Computed values

## AuGaO2 in #88
r2SCAN+rVV10 results
bulk elastic modulus: 66 GPa

## KNaO6V2 in #15
r2SCAN results
bulk elastic modulus: 39 GPa

## Li3AuO3 in P42/mnm
r2SCAN+rVV10 results
bulk elastic modulus: 84 GPa

## GdLu3S6 in #11
r2SCAN+rVV10 results
bulk elastic modulus: 83 GPa

## GdPt5 in #216
PBE results
bulk elastic modulus: 184 GPa

## F6KNaSe in #149
r2SCAN+rVV10 results
bulk elastic modulus: 26 GPa

## Li3Pt2Au7 in P4/mmm
r2SCAN results
bulk elastic modulus: 133 GPa

## S3Se3ThU2 in #189
r2SCAN results
bulk elastic modulus: 98 GPa

## Pr2FeCrO6 in P21/c
r2SCAN results
bulk elastic modulus: 184 GPa

## NbBeB in P-6m2
PBE results
bulk elastic modulus: 228 GPa

## SrZnCl4 in I41/a
r2SCAN results
bulk elastic modulus: 37 GPa

## ramsdellite MnO2 in #62
r2SCAN results
bulk elastic modulus: 154 GPa
experiment: MnO2 (phase not stated): bulk modulus 340 GPa (polycrystal, adiabatic, Birch-Murnaghan fit, initial density 4.31 g/cm3, shock-wave Hugoniot)

## AuScF6 in Cmcm
r2SCAN+rVV10 results
bulk elastic modulus: 45 GPa

## GeH3Na in #62
r2SCAN results
bulk elastic modulus: 15 GPa

## Pb3Pt2 in #194
r2SCAN results
bulk elastic modulus: 91 GPa

## NaRhTl2 in Cmcm
r2SCAN results
bulk elastic modulus: 47 GPa